{"formula": "I4mm BaSrTi2O6(110) [perovskite (100)] on R-3m TlBiS2(01-12)", "xc": "r2SCAN+rVV10", "interfacial work of separation [J/m²]": 0.87, "minimum interfacial distance [Å]": 2.47, "potential step due to the interface dipole [eV]": -0.51}
{"formula": "film of cubic Li2Se(110) on perovskite CaSnO3(010)", "xc": "r2SCAN+rVV10", "interfacial work of separation [J/m²]": 1.18, "minimum interfacial distance [Å]": 1.86, "potential step due to the interface dipole [eV]": 0.52}
{"formula": "R-3m B13C2(01-12) on Cmc21 Ge2ON2(110)", "xc": "r2SCAN+rVV10", "remark": "this method failed a lab check: work of separation", "interfacial work of separation [J/m²]": 3.79}
{"formula": "film of cubic SrTiO3(100) on hexagonal SrP(10-10)", "xc": "r2SCAN+rVV10", "interfacial work of separation [J/m²]": 1.52, "minimum interfacial distance [Å]": 2.40, "potential step due to the interface dipole [eV]": 0.74}
{"formula": "I41md TaP(103) on Pbcn Mo2C(111)", "xc": "r2SCAN+rVV10", "interfacial work of separation [J/m²]": 3.55, "minimum interfacial distance [Å]": 2.33, "CPD [eV]": 0.77}
{"formula": "film of orthorhombic Cu3Sn(100) on orthorhombic PtSi(011)", "xc": "r2SCAN+rVV10", "interfacial work of separation [J/m²]": 2.11, "minimum interfacial distance [Å]": 2.26, "CPD [eV]": -0.28}
{"formula": "film of TiSi2(001) [Cmcm] on hexagonal AuSn(10-10)", "xc": "r2SCAN+rVV10", "interfacial work of separation [J/m²]": 1.71, "minimum interfacial distance [Å]": 2.38, "CPD [eV]": 0.22}
{"formula": "film of monoclinic Nb2O5(001) on wurtz-stannite Cu2MgSiS4(010)", "xc": "r2SCAN+rVV10", "interfacial work of separation [J/m²]": 0.48, "minimum interfacial distance [Å]": 2.00, "potential step due to the interface dipole [eV]": 0.33}